We ran rev-vdW-DF2 on the reaction Ru(acac)2(CO)2* → Ru(acac)2(CO)* + CO* on Al-terminated RuAl(100) precovered with 1.9 acac per nm² (1.61 nm² cell, acac: acetylacetonate) (remark: this method missed its lab check on clean surfaces' barriers; an adsorbed state may be short-lived) and found that its E_TS − E_IS, with the adsorbed reactant as initial state is 1.23 eV. We ran r2SCAN+rVV10//rev-vdW-DF2 on Ir(CH2CHCH2)(CO)3* dissociation to Ir(CH2CCH2)(CO)3* + H* on NH/Ir(211) with 7.7 NH species/nm² (1.82 nm² cell) (remark: the same calculation in rev-vdW-DF2 missed its lab check on clean surfaces' barriers; an adsorbed state may be short-lived; it may split as it lands; the barrier may be far too high, as the path may not begin at the reactant's lowest pose) and found that its E_TS − E_IS, with the adsorbed reactant as initial state is 0.54 eV.